- Co1 Cr1 Mn7 (#42): MEAM (force field) bulk modulus B 147 GPa
- Ge1 Pb4 Se5 (#79): GGA-PBEsol bulk modulus B 50 GPa
- Hf1 Pt1 S12 Zr4 (#12): PET-OMat-S+D3(BJ) (machine-learned potential) bulk modulus B 40 GPa
- Ge1 Pb2 Se4 (#40): PET-OMAD-S (machine-learned potential) bulk modulus B 29 GPa
- Ag2SiSeTe2 (Cmc21): GGA-PBEsol bulk modulus B 51 GPa
- O8 Si1 Sn6 (#216): GGA-PBEsol bulk modulus B 42 GPa
- Al2 Ga3 In1 N6 (#157): GGA-PBEsol bulk modulus B 183 GPa
- As1 F5 O1 Rb2 (#107): GGA-PBEsol bulk modulus B 19 GPa
- Al2 As1 B2 In4 Sb7 (#44): MACE-MPA-0 (machine-learned potential) bulk modulus B 48 GPa
- Ga1 O2 Pd1 (#194): SevenNet-0 (machine-learned potential) bulk modulus B 170 GPa
- Zr6Al2P (P-62m): MACE-MPA-0 (machine-learned potential) bulk modulus B 105 GPa
- Al3 Pt1 Ti2 (#194): GGA-PBEsol bulk modulus B 146 GPa
- Hf1 Ru2 Si2 (#139): GGA-PBEsol bulk modulus B 210 GPa
- As1 Nb2 Ta1 (#82): PET-OMAD-S (machine-learned potential) bulk modulus B 182 GPa
- Hf1 Mg2 N1 P3 Ti1 (#12): MACE-MPA-0 (machine-learned potential) bulk modulus B 95 GPa
- Pb2CdSe2Te (Immm): MACE-MPA-0 (machine-learned potential) bulk modulus B 43 GPa
- Cl4 N6 S3 Se1 V2 (#1): PET-OMat-S+D3(BJ) (machine-learned potential) bulk modulus B 13 GPa
- AgTeF6 (Fm-3m): GGA-PBEsol bulk modulus B 46 GPa
- Mn2GeI6 (P-31m): rVV10 (remark: not the ground state) bulk modulus B 21 GPa
- ordered SnSe0.25S0.25Te0.5 (#6): r²SCAN bulk modulus B 21 GPa
- Ca2NiAgC (P4/mmm): HISS bulk modulus B 69 GPa
- La5 N1 O2 S3 Se1 (#8): SevenNet-0 (machine-learned potential) bulk modulus B 65 GPa
- Cu2 Mg1 Y1 (#225): rev-vdW-DF2 bulk modulus B 73 GPa
- VNiGe (P21/m): GGA-PBEsol bulk modulus B 192 GPa